Computed values

formula, symmetry, theory, remark, bulk modulus K [GPa], observed
PbCaSn2O6, "P4/mmm, No. 123", SevenNet-l3i5 (machine-learned potential), -, 145, -
ordered MnSe0.5Te0.5, "P-4m2, No. 115", PBE, not the ground state, 45, -
Mn, "Im-3m, No. 229", LDA, not the ground state; doubtful, 328, "Mn (α, I-43m): bulk modulus = 120 GPa"
ordered In0.5GaAl0.5O3, "R3, No. 146", MACE-MPA-0 (machine-learned potential), -, 186, -
NbGaP, P-62m, MACE-MPA-0 (machine-learned potential), -, 153, -
W2MoSi6, C222, MACE-MPA-0 (machine-learned potential), -, 303, -
NiAgCu2, P4/mmm, EAM (force field), -, 112, -
cubic BaTiO3, Pm-3m, r2SCAN, -, 180, bulk modulus = 200 GPa (cubic perovskite)
Sb, "Pm-3m, No. 221", LDA, -, 63, Sb (R-3m): bulk modulus = 42 GPa (298 K)
Li2TaPO6, "P4/m, No. 83", PBE, -, 181, -
In2GaN2As, "Imm2, No. 44", PBE+D3(BJ), -, 102, -
Ta2VN3, P-62m, MACE-MPA-0 (machine-learned potential), -, 402, -